Formula	Symmetry	Theory	Result
TaMg₂N₃	C2/c, no. 15	DFT (r2SCAN)	rms displacement at 298 K (N, a) 0.064 Å; rms displacement at 298 K (N, b) 0.071 Å; rms displacement at 298 K (N, c) 0.065 Å
PdSiSe3	C2/m	r2SCAN+rVV10	rms displacement at 298 K (Se, a) 0.150 Å; rms displacement at 298 K (Se, b) 0.092 Å; rms displacement at 298 K (Se, c) 0.118 Å
V₂HfCaO₈	I-4m2, no. 119	DFT (r2SCAN)	rms displacement at 298 K (O, c) 0.087 Å; rms displacement at 298 K (O, perpendicular to c) 0.098 Å
Ba₃Si₆O₉N₄	P3, no. 143	DFT (r2SCAN)	rms displacement at 298 K (N, c) 0.099 Å; rms displacement at 298 K (N, perpendicular to c) 0.065 Å